Within r²SCAN+DMFT at 600 K with a fixed double counting, Fe6SnSb (space group P-6m2) (double counting: fixed, bands: r2scan, kelvin: 600) is found to have a magnetic ions' share of the states at the poorer edge of the gap by DMFT, taken as 0 if there is no gap or a wide band sets it of 0.00 % and a mean lasting moment of the Fe atoms by DMFT of 1.80 μB.

Within r²SCAN+U, orthorhombic CsFeO2 (space group Ima2, No. 46) is found to have a volume of 18.8 Å³ per atom.

a cubic perovskite CaO3Ti(110) slab was studied in r2SCAN, where its ionization potential equals 6.55 eV.

Within r2SCAN, trigonal C2In3 (space group P-3m1, No. 164) is found to have a formation energy of 0.85 eV per atom.

Within r2SCAN, ZrTa2C2 (space group Cm) is found to have a formation energy of -0.79 eV per atom.

cubic Hf3Ir9Os3Re (space group Fm-3m, No. 225) was studied in r2SCAN, where its shear modulus equals 190 GPa and its Young's modulus equals 474 GPa.

MgSiF6 (space group P-31c) was studied in HSE06, where its computed band gap equals 10.48 eV.

Within r²SCAN+U, rhombohedral CoO3Ru (space group R3c, No. 161) is found to have a volume of 10.3 Å³ per atom.

Within HSE06+D3, monoclinic CoO7Ta2 (space group C2/m, No. 12) is found to have a formation energy of -2.26 eV per atom.

Within r²SCAN+rVV10, Hf3O5(O2) (space group P21/c) is found to have a volume of 10.5 Å³ per atom.

Within r2SCAN, orthorhombic MoSi3 (space group Pbcm, No. 57) is found to have a formation energy of -0.21 eV per atom.

Cr2ReO5 (space group C2/c) was studied in r²SCANh, where its formation energy equals -2.08 eV per atom.

Mn(O2)(OH)2·4H2O (space group C2/c) was studied in r²SCAN+U+rVV10, where its formation energy equals -1.06 eV per atom.

Hf4Zr3N (space group I4/mmm) was studied in r2SCAN, where its net magnetic moment equals 0.00 μB per atom.

cubic Ca3Sn (space group Pm-3m, No. 221) was studied in PBEsol, where its density equals 3.28 g/cm³, its energy above competing phases equals 34 meV/atom and its states at Fermi level equals 0.27 per eV per atom.

alpha-LiNOSi was studied in diffusion Monte Carlo on cohesion (with LDA's fixed nodes, against r²SCAN), where its correction by diffusion Monte Carlo to the cohesive energy equals 0.06 eV per atom.

trigonal Cu3Nb2V5 (space group P3m1, No. 156) was studied in r2SCAN, where its largest atomic moment equals 1.99 μB, its magnetisation equals 0.02 T and its size of the spin polarisation at Fermi level equals 1 %.

Within r2SCAN, orthorhombic Al5Sr2 (space group Cmcm, No. 63) (no spin) is found to have a volume of 25.6 Å³ per atom.

Within HSE06, AlSi5B23 (space group P1) is found to have a computed least direct gap of 2.13 eV.

cubic F6HfSr (space group Fm-3m, No. 225) was studied in r2SCAN, where its formation energy equals -4.13 eV per atom.

trigonal AlNi18O38 (space group P-3, No. 147) was studied in r2SCAN, where its volume equals 10.1 Å³ per atom.

Cs3C2Br (space group Cm) was studied in HSE06, where its computed least direct gap equals 3.76 eV.

Within r2SCAN, orthorhombic CoO2Rb (space group Pna21, No. 33) is found to have a net magnetic moment of 0.00 μB per atom.

Sr2MgAlN3 (space group P63mc) was studied in r2SCAN, where its formation energy equals -0.86 eV per atom.